r2SCAN+rVV10 run on film of Pnnm NiSb2(010) on F-43m SiC(110) (remark: this method failed a lab check: work of separation) finished: work of separation per unit area = 2.08 J m-2
r2SCAN+rVV10 with HSE06 band edges run on Pnma GdScO3(100) on Fm-3m LaN(100) (remark: 4f levels left out) finished: valence band offset of GdScO3 with respect to LaN = -3.00 eV, conduction band offset of GdScO3 with respect to LaN = 2.64 eV
r2SCAN+rVV10 run on film of Pnnm RuP2(010) on R-3c Al2O3(01-12) finished: work of separation per unit area = 0.774 J m-2, closest atomic contact across the interface = 1.62 angstrom, interface dipole barrier = 1.14 eV
r2SCAN+rVV10 run on Fm-3m Pb(110) on Ama2 Sr2GeSe4(010), fit 3 (remark: this method failed a lab check: work of separation) finished: work of separation per unit area = 0.419 J m-2
r2SCAN+rVV10 run on film of Fm-3m Pt(100) on P21/c NdS2(010), coincidence cell 3 finished: closest atomic contact across the interface = 2.22 angstrom, interface dipole barrier = 1.79 eV
r2SCAN with HSE06 band edges run on Zr on top of CdS(000-1) (remark: this method failed a lab check: a barrier's change between two contacts on one III–V crystal; this method failed a lab check: a barrier's change between two nitrides or other such compounds on Si or Ge) finished: electron barrier height = -0.452 eV, hole barrier height = 2.62 eV
r2SCAN+rVV10 with HSE06 band edges run on film of F-43m GaN(110) on Fd-3m Si(110), coincidence cell 2 finished: valence band offset of GaN with respect to Si = -1.97 eV, conduction band offset of GaN with respect to Si = -0.0820 eV [experimental value: the interface of GaN with Si: valence band offset = 1.8 eV (in size), conduction band offset = 0.5 eV (in size)]
r2SCAN+rVV10 run on film of P213 CoSi(100) on P-6m2 WC(10-10), coincidence cell 2 finished: work of separation per unit area = 3.56 J m-2, closest atomic contact across the interface = 1.82 angstrom, Φ(CoSi) − Φ(WC) = -0.916 eV